Calculated properties

With LAK on r2SCAN geometries, we obtain for InSb (space group F-43m) doped with 9.0×10²⁰ cm⁻³ Se occupying 6.25% of the Sb sublattice (periodic impurity array (q = 0), undoped r2SCAN+rVV10 latt. params., w/o SOC) (remark: not checked against measurements) a band velocity at the Fermi surface normalized to the undoped band's (corrected for the dopant array's band folding) of 0.94, a Bloch character of the unfolded band at the Fermi energy of 74 %, a Se-projected weight of the band at E_F of 4.9 % and a host band weight on the substitution site before doping (at the Fermi surface) of 3.1 %.